Calculated properties

At the r²SCAN level, Rh(NO2)3 [P63] shows a formation energy of -0.38 eV/atom. According to r²SCAN, BiGaO3 [P4mm, No. 99] has an electronic permittivity by r2SCAN of 5.33. According to r²SCAN, GeIn2Ti [P2_1/c, No. 14] has a volume of 21.9 Å³/atom. At the r²SCAN level, Cu3Ni3Pt2 [R-3m, No. 166] shows a volume of 12.2 Å³/atom. According to r2SCAN+U, Cr2GeNiO6 [R3, No. 146] has a formation energy of -2.00 eV/atom. At the r²SCAN level, PtSiO4 [P-31m] shows a calculated least direct gap of 2.33 eV. According to r²SCAN, ScNi [Pm-3m] has a shear modulus of 50 GPa and a Young's modulus of 130 GPa. At the the relaxation of a second structure type (r2SCAN) level, GeS [P6_3mc, No. 186] shows a calculated change of the functional's gap to the rock-salt form of -2.12 eV and a change of volume to the rock-salt form of -32.7 %.